Computed values

B6P in R-3m, +1% biaxial strain in the (10-10) plane / CHGNet 0.3.0 (machine-learned potential) / E_strained − E_unstrained 1.095 meV/atom / mean in-plane stress (negative in compression) 1.997 GPa
PbGeP2 in P3m1, -3.6% biaxial strain in the (0001) plane, other dimensions held / PBE+D3(BJ) / E_strained − E_unstrained 24.95 meV/atom / mean in-plane stress (negative in compression) -4.322 GPa